First-principles data

Task: estimate the HSE06 result for Rb<sub>2</sub>CdSiTe<sub>4</sub> in I-42m.
Answer: calculated energy gap 1.9 eV

Task: estimate the HSE06 result for C<sub>8</sub>H<sub>7</sub>Br<sub>2</sub>NO in P2<sub>1</sub>/c.
Answer: calculated energy gap 2.9 eV

Q: What does HSE06 give for indium tellurate (In<sub>2</sub>TeO<sub>6</sub>) in Pnnm?
A: The calculated energy gap is 3.4 eV.

Q: What does HSE06 give for Ba<sub>2</sub>Ca<sub>2</sub>Sb<sub>2</sub>O in I4/mmm?
A: The calculated energy gap is 0.9 eV.

Task: estimate the r2SCAN result for Sc3HfP4 in Cmmm.
Answer: calculated energy gap 0.0 eV

Q: What does HSE06 give for BaIn<sub>2</sub>Br<sub>6</sub> in R3?
A: The calculated energy gap is 2.9 eV.

Q: What does r2SCAN give for Ca<sub>2</sub>Pt<sub>4</sub>AlSi<sub>3</sub> in P-4m2?
A: The calculated energy gap is 0.0 eV.

Q: What does r2SCAN+rVV10 give for CaSn<sub>3</sub>Te<sub>4</sub> in Cmmm?
A: The calculated energy gap is 0.2 eV.

Q: What does r2SCAN give for LuPt<sub>2</sub>B in P6<sub>2</sub>22?
A: The calculated energy gap is 0.0 eV.

Task: estimate the HSE06 result for Na<sub>3</sub>Li<sub>2</sub>NpO<sub>6</sub> in C2/m.
Answer: calculated energy gap 3.2 eV

Q: What does HSE06 give for Rb2CdSnTe4 in I-42m?
A: The calculated energy gap is 1.5 eV.

Task: estimate the HSE06 result for PbZr(PO<sub>4</sub>)<sub>2</sub> in C2/m.
Answer: calculated energy gap 5.7 eV

Q: What does HSE06 give for ScPt6Sb in P4/mmm?
A: The calculated energy gap is 0.0 eV.

Task: estimate the r2SCAN result for Rb<sub>3</sub>Tl<sub>2</sub>O<sub>4</sub> in C2/c.
Answer: calculated energy gap 0.0 eV

Q: What does HSE06 give for C<sub>15</sub>H<sub>15</sub>BrN<sub>4</sub> in P2<sub>1</sub>/m?
A: The calculated energy gap is 3.8 eV.

Q: What does HSE06 give for RbNa<sub>2</sub>NpO<sub>5</sub> in Immm?
A: The calculated energy gap is 3.1 eV.